| compound | space group | case | method | result |
|---|---|---|---|---|
| Na<sub>3</sub>EuBr<sub>6</sub> | R3, no. 146 | 151Eu Mössbauer spectroscopy | r²SCAN+rVV10 | Eu isomer shift relative to EuF<sub>3</sub> -1.5 mm/s |
| rock-salt EuS | Fm-3m | 151Eu Mössbauer spectrum | r²SCAN+rVV10 | Eu isomer shift relative to EuF<sub>3</sub> -10.3 mm/s; europium nuclear quadrupole coupling e²Qq 0.00 mm/s |
| RbEuPS<sub>4</sub> | P2<sub>1</sub>/m, no. 11 | 151Eu Mössbauer spectroscopy | r²SCAN+rVV10 | Eu isomer shift relative to EuF<sub>3</sub> -12.7 mm/s; europium nuclear quadrupole coupling e²Qq -11.34 mm/s; main component V<sub>zz</sub> of the EFG tensor at Eu -9.02 ×10²¹ V/m²; EFG asymmetry parameter η at the Eu site 0.41 |